Simulation summary

Compound & System & Functional & Remark & Result \\
\hline
sphalerite-structure AlN:(Ca,Sn) with 8.33 at.% Ca and 8.33 at.% Sn relative to all cations & zero stress, one Al$_{40}$Ca$_{4}$Sn$_{4}$N$_{48}$ special quasirandom structure (SQS) & r2SCAN+rVV10 & the same calculation in HSE06 missed its lab check & theoretical electronic band gap (counting any defect levels) 2.3 eV \\
Sc-doped polar orthorhombic ZrO$_{2}$ (Pca2₁) with Sc on 12.5% of cation sites and charge-compensating vacancies on 3.12% of O sites & (001) film, +2% epitaxial strain, one Zr$_{28}$Sc$_{4}$O$_{62}$ SQS supercell & HSE06 on r2SCAN+rVV10 geometries & not checked against measurements; the polar phase is strongly distorted & theoretical electronic band gap (counting any defect levels) 5.1 eV \\
perovskite SrZrO3 with 1 Zn for Zr and 2 Nb for Zr in 8 formula units & lowest arrangement found, stress-free, space group P-1 & r2SCAN+rVV10 & not checked against measurements & theoretical electronic band gap 2.6 eV \\
layered hexagonal GaN co-doped with 4.17 cat% Li and 8.33 cat% Ti, held flat & zero stress, one Ga$_{42}$Ti$_{4}$Li$_{2}$N$_{48}$ special quasirandom structure (SQS) & HSE06 on r2SCAN+rVV10 geometries & this method missed its lab check & theoretical electronic band gap (counting any defect levels) 2.7 eV \\
HfO$_{2}$:(Ca,W) in the polar Pca2₁ phase, on 3.12% and 3.12% of cation sites respectively & zero stress, one Hf$_{30}$CaWO$_{64}$ special quasirandom structure (SQS) & HSE06 on r2SCAN+rVV10 geometries & not checked against measurements & theoretical electronic band gap (counting any defect levels) 3.8 eV \\
layered hexagonal (held flat) GaN with Mg on 8.33% of the cation sites and Zr on 8.33% of the cation sites & clamped to the wurtzite phase's (0001) plane at 0% biaxial strain, one quasi-random Ga40Mg4Zr4N48 cell & LDA & the same calculation in HSE06 missed its lab check & theoretical electronic band gap (counting any defect levels) 1.8 eV \\
Sr-doped antipolar orthorhombic Pbca Hf$_{0.5}$Zr$_{0.5}$O$_{2}$ with 6.25% Sr on the cation sites and 3.12% charge-compensating O vacancies on the O sites & in-plane lattice fixed to the polar phase's (001) plane at +2% biaxial strain, most stable orientation of this phase, one Hf$_{15}$Zr$_{15}$Sr$_{2}$O$_{62}$ special quasirandom structure & HSE06 on r2SCAN+rVV10 geometries & not checked against measurements & theoretical electronic band gap (counting any defect levels) 5.5 eV \\
monoclinic (P21/c) Hf$_{0.5}$Zr$_{0.5}$O$_{2}$ with Se on 1.56% of the anion sites & zero stress, one Hf$_{16}$Zr$_{16}$O$_{63}$Se special quasirandom structure (SQS) & r2SCAN+rVV10 & not checked against measurements & theoretical electronic band gap (counting any defect levels) 3.2 eV \\
perovskite-type PbTiO$_{3}$ & film orientation: (111), biaxial strain: -2%, SG: P1 & HSE06 on r2SCAN+rVV10 geometries & not checked against measurements; functionals give different space groups; one mode may be slightly unstable & theoretical electronic band gap 3.1 eV \\
polar orthorhombic (Pca21) HfO2 with La on 12.5% of the cation sites and F on 6.25% of the anion sites & stress-free, one quasi-random Hf28La4O60F4 cell & HSE06 & not checked against measurements & theoretical electronic band gap (counting any defect levels) 5.9 eV \\
a parallel bilayer of GaS in AbbA BccB stacking & at +2% biaxial strain, sites lettered from the bottom, anions in capitals & HSE06 on r2SCAN+rVV10 geometries & not checked against measurements & theoretical electronic band gap 2.7 eV \\
HfO$_{2}$ in the tetragonal P42/nmc structure with Y replacing 12.5% of the cations, charge-balanced by vacancies on 3.12% of the O sites & in-plane lattice fixed to the polar phase's (111) plane at -2% biaxial strain, most stable orientation of this phase, one Hf$_{28}$Y$_{4}$O$_{62}$ special quasirandom structure & PBEsol & not checked against measurements; the tetragonal cell is distorted, and is tetragonal only on average & theoretical electronic band gap (counting any defect levels) 4.3 eV \\
180°-twisted heterobilayer of CdCl$_{2}$ atop SnSe$_{2}$ with the stacking sequence AbC AcB & stacking sequence read from the bottom up, capital letters denote anions, lattice-matched by strain & HSE06 on r2SCAN+rVV10 geometries & not checked against measurements & theoretical electronic band gap 1.5 eV \\
perovskite BaZrO$_{3}$ with 1 Zr replaced by Ce in a supercell of 8 formula units & space group R$\bar{3}$, zero stress & HSE06 on r2SCAN+rVV10 geometries & not checked against measurements & theoretical electronic band gap 4.5 eV \\
polar orthorhombic (Pca21) HfO2 with Al on 6.25% of the cation sites and Mo on 3.12% of the cation sites & stress-free, one quasi-random Hf29Al2MoO64 cell, uniform polarization reversal through the tetragonal structure & HSE06 on r2SCAN+rVV10 geometries & the tetragonal structure is distorted & theoretical electronic band gap (at the transition state) 3.4 eV \\
AlN (wurtzite), Mg content 16.7% and Si content 16.7% of cation sites & (0001) layer under equibiaxial strain of -2%, one Al$_{32}$Mg$_{8}$Si$_{8}$N$_{48}$ special quasi-random cell, domain-wall-free polarity inversion through the h-BN-like layered structure & HSE06 on r2SCAN+rVV10 geometries & - & theoretical electronic band gap (at the transition state) 4.3 eV \\
wurtzite ZnS doped with 33.3% Mg on the cation sites & σ = 0, Zn$_{32}$Mg$_{16}$S$_{48}$ SQS (one configuration), homogeneous P reversal, wurtzite → h-BN-like → inverted wurtzite & HSE06 on r2SCAN+rVV10 geometries & - & theoretical electronic band gap (at the transition state) 2.8 eV \\
HfO$_{2}$:(Sr,Nb) in the polar Pca2₁ phase, on 6.25% and 12.5% of cation sites respectively & zero stress, one Hf$_{26}$Nb$_{4}$Sr$_{2}$O$_{64}$ special quasirandom structure (SQS) & HSE06 & not checked against measurements & theoretical electronic band gap (counting any defect levels) 4.7 eV \\
GaN (wurtzite), Sr content 8.33% and Hf content 8.33% of cation sites & σ = 0, Ga$_{40}$Sr$_{4}$Hf$_{4}$N$_{48}$ SQS (one configuration), homogeneous P reversal, wurtzite → h-BN-like → inverted wurtzite & HSE06 on r2SCAN+rVV10 geometries & - & theoretical electronic band gap (at the transition state) 2.2 eV \\
HfO$_{2}$:(Ba,Ta) in the polar Pca2₁ phase, on 6.25% and 12.5% of cation sites respectively & zero stress, single Hf$_{26}$Ta$_{4}$Ba$_{2}$O$_{64}$ SQS, homogeneous polarization switching via the tetragonal phase & HSE06 on r2SCAN+rVV10 geometries & the tetragonal structure is no minimum here, so the path may pass by others & theoretical electronic band gap (at the transition state) 4.9 eV \\
Al-doped antipolar orthorhombic Pbca ZrO$_{2}$ with 12.5% Al on the cation sites and 3.12% charge-compensating O vacancies on the O sites & in-plane lattice fixed to the polar phase's (001) plane at +2% biaxial strain, most stable orientation of this phase, one Zr$_{28}$Al$_{4}$O$_{62}$ special quasirandom structure & HSE06 on r2SCAN+rVV10 geometries & not checked against measurements & theoretical electronic band gap (counting any defect levels) 4.9 eV \\
AlN (wurtzite), Be content 4.17% and Ge content 4.17% of cation sites & σ = 0, Al$_{44}$Be$_{2}$Ge$_{2}$N$_{48}$ SQS (one configuration), homogeneous P reversal, wurtzite → h-BN-like → inverted wurtzite & HSE06 on r2SCAN+rVV10 geometries & - & theoretical electronic band gap (at the transition state) 4.2 eV \\
zinc blende ZnO with Na on 8.33% of the cation sites and Ga on 8.33% of the cation sites & stress-free, one quasi-random Zn40Na4Ga4O48 cell & HSE06 on r2SCAN+rVV10 geometries & this method missed its lab check & theoretical electronic band gap (counting any defect levels) 2.2 eV \\
zinc blende Al0.67Sc0.33N with Zn on 4.17% of the cation sites and Hf on 4.17% of the cation sites & stress-free, one quasi-random Al28Sc16Hf2Zn2N48 cell & LDA & the same calculation in HSE06 missed its lab check & theoretical electronic band gap (counting any defect levels) 2.2 eV \\